Calculated properties

CaCdGe (P-62m) / PBEsol, quasi-harmonic to first order / average linear thermal expansion coefficient at room temperature (PBEsol): 18.3 10⁻⁶/K / Grüneisen γ (PBEsol, 300 K): 1.69